Calculated properties

| compound | symmetry | system | theory | remark | result |
|---|---|---|---|---|---|
| an extra O atom in amorphous Ti42Si8N50 | - | in one cell, at the highest saddle of the easiest endless path, with nearby atoms Ti 1.88, Ti 2.02, Si 2.25 Å away | r2SCAN | a learned potential made the glass | Bader charge on O -1.26 e; approximate V̄_O per atom 3.0 Å^3; max. host atom displacement (N moves most) 3.01 angstrom |
| pristine MgO(100) | - | O atom (bonded to H and O, and to Mg of the surface; donating an H bond to O; one of 2 alike) of intact adsorbed H2O2, coverage 0.71 per nm² | r2SCAN on r2SCAN+rVV10 geometries | - | Bader atomic charge q(O) in the electronic ground state -0.72 e |
| amorphous Al2O3 capacitor with TaN(001) electrodes and 4.8 excess O atoms per nm² | - | O atom (bonded to 3 Al at 1.81 to 1.86 Å; 5.1 Å into the amorphous Al2O3 from the electrode's outer plane) in a stack | r2SCAN | one small model of the interface; the stack has a lower, rebuilt form | net atomic charge of O from Bader analysis of the ground state -1.72 e; number of electrons gained by the core-ionized atom in bands within ~1 eV of EF 0.00 |
| hydroxylated m-ZrO2(-111) at a bridging OH coverage of 4.5 nm⁻² | - | surface O atom (bonded to H and 2 Zr; 0.3 Å below the surface's top heavy atom; one of 3 alike) | r2SCAN on r2SCAN+rVV10 geometries | - | Bader atomic charge q(O) in the electronic ground state -1.36 e; O Bader charge (core-hole state, incl. hole charge) -0.82 e |
| amorphous SiO2 with 4.1 OH per nm² | - | O atom (in C4H11O2Si; bonded to H and Si; accepting an H bond from O, donating an H bond to O) of the adsorbed product of the step O-Si(nPr)(OMe)2* + H2O → O-Si(nPr)(OH)(OMe)* + MeOH (earlier: Si(nPr)(OMe)3 binds at O-H and loses OMe as MeOH), coverage 0.69 per nm² | r2SCAN on r2SCAN+rVV10 geometries | one small patch, and a learned potential made the glass; the surface is metastable, as it has a lower form; the product may have lower forms | Bader atomic charge q(O) in the electronic ground state -1.50 e; O Bader charge (core-hole state, incl. hole charge) -0.91 e; increase in the adsorbate's Bader electron population with the core hole (an overestimate of the charge transfer) 0.15 |
| argutite (GeO2) | - | O vacancy defect, charge +2, atom: O with 3 Ge at 1.82 to 2.14 Å, 2.2 Å from the defect | r2SCAN | - | ground-state q_Bader(O) -1.25 e; defect-induced change in the Bader charge on oxygen 0.04 e |
| HfZrO4 | #7 | O vacancy defect, polar orthorhombic phase, Hf and Zr in alternate (001) planes, charge 0, on the O site with 2 Hf at 2.12 to 2.24 Å and 2 Zr at 2.15 to 2.26 Å | r2SCAN | the vacancy's electrons may be shared out unevenly | Bader charge of one O atom 3.9 Å from the defect center -1.32 e |
| non-crystalline InGaZnO4 carrying 6.9 OH per nm² of surface | - | surface O atom (bonded to Zn and Ga, and to Si of the adsorbate; 0.4 Å below the adsorbate-free surface's top heavy atom) beside reacted SiH(NMe2)3 (split into C6H18N3Si (on O) and H (on Ga)), coverage 0.86 per nm² | r2SCAN on r2SCAN+rVV10 geometries | one small patch, and a learned potential made the glass; the surface is metastable, as it has a lower form; other products may be lower | Bader atomic charge q(O) in the electronic ground state -1.48 e; O Bader charge (core-hole state, incl. hole charge) -0.88 e |
| Mo(110)-(2×1) with 0.5 ML of O in threefold hollow sites | - | O atom (bonded to Mo, and to 3 Mo of the surface) of intact adsorbed MoO2Cl2, coverage 0.89 per nm² | r2SCAN on r2SCAN+rVV10 geometries | partly dissociated, with a bond stretched by over 18% | Bader atomic charge q(O) in the electronic ground state -1.11 e; O Bader charge (core-hole state, incl. hole charge) -0.77 e; increase in the adsorbate's Bader electron population with the core hole (an overestimate of the charge transfer) 0.72 |
| hydroxylated α-Al2O3(0001) slab carrying 15.3 bridging OH groups per square nanometer of surface | - | O atom (in C8H8O2Ru; bonded to C; one of 2 alike) of the adsorbed product of the step Ru(chd)(CO)3 → Ru(chd)(CO)2* + CO (chd = 1,3-cyclohexadiene), coverage 0.73 per nm² | r2SCAN on r2SCAN+rVV10 geometries | the product may have lower forms | Bader atomic charge q(O) in the electronic ground state -1.17 e; O Bader charge (core-hole state, incl. hole charge) -0.70 e; increase in the adsorbate's Bader electron population with the core hole (an overestimate of the charge transfer) 0.12 |
| hydroxylated monoclinic HfO2(-111), with 2.3 terminal OH and 2.3 bridging OH per nm² | - | surface O atom (bonded to 3 Hf, and to Mo of the adsorbate; 1.1 Å below the adsorbate-free surface's top heavy atom) beside intact adsorbed MoO2Cl2, coverage 0.76 per nm² | r2SCAN on r2SCAN+rVV10 geometries | - | Bader atomic charge q(O) in the electronic ground state -1.28 e; O Bader charge (core-hole state, incl. hole charge) -0.81 e |
| (111)-oriented CoSi2 with a bare surface ending in the atomic planes Si, Co, Si | - | O atom (in C4CoO4; bonded to C; O-C 1.15 Å; one of 6 alike) of reacted Co2(CO)8 (split into 2 × C4CoO4 (on Co and Si)), coverage 0.91 per nm² | r2SCAN on r2SCAN+rVV10 geometries | other products may be lower | Bader atomic charge q(O) in the electronic ground state -1.16 e; O Bader charge (core-hole state, incl. hole charge) -0.72 e; increase in the adsorbate's Bader electron population with the core hole (an overestimate of the charge transfer) 0.80; range of initial-state O 1s core-level shifts among like atoms (max − min) 0.48 eV |
| W(110)/amorphous HfO2/W(110) stack | - | O atom (bonded to 3 Hf at 2.04 to 2.27 Å; 3.5 Å into the amorphous HfO2 from the electrode's outer plane) in a stack | r2SCAN | one small model of the interface; the stack has a lower, rebuilt form | net atomic charge of O from Bader analysis of the ground state -1.38 e; number of electrons gained by the core-ionized atom in bands within ~1 eV of EF -0.01 |
| wurtzite ZnO | - | vacancy–S complex (Vac_Zn–S_O), charge -2 | r2SCAN | - | average net Bader charge of 2 oxygen atoms at a distance of 2.6 Å from the defect centre -1.25 e; average net Bader charge of 3 zinc atoms at a distance of 2.7 Å from the defect centre 1.15 e; Bader charge of one O atom 2.8 Å from the defect center -1.27 e; Bader charge of one Zn atom 3.0 Å from the defect center 1.28 e; average net Bader charge of 4 zinc atoms at a distance of 3.3 Å from the defect centre 1.27 e; average net Bader charge of 2 zinc atoms at a distance of 3.6 Å from the defect centre 1.27 e |
| bare (010)-oriented β-Ga2O3 surface | - | O atom (in C5HF6O2; bonded to C, and to Ga of the surface) of reacted hexafluoroacetylacetone (enol) (split into C5HF6O2 (on Ga and O) and H (on O)), coverage 0.73 per nm² | r2SCAN on r2SCAN+rVV10 geometries | the surface is metastable, as it has a lower form; other products may be lower | Bader atomic charge q(O) in the electronic ground state -1.23 e; O Bader charge (core-hole state, incl. hole charge) -0.71 e; increase in the adsorbate's Bader electron population with the core hole (an overestimate of the charge transfer) 0.35 |
| Ru(0001), with a quarter layer of O in hcp hollows (2×2) | - | O atom (bonded to C, and to 2 Ru of the surface) of intact adsorbed HCHO, coverage 0.99 per nm² | r2SCAN on r2SCAN+rVV10 geometries | - | Bader atomic charge q(O) in the electronic ground state -0.96 e; O Bader charge (core-hole state, incl. hole charge) -0.68 e; increase in the adsorbate's Bader electron population with the core hole (an overestimate of the charge transfer) 0.77 |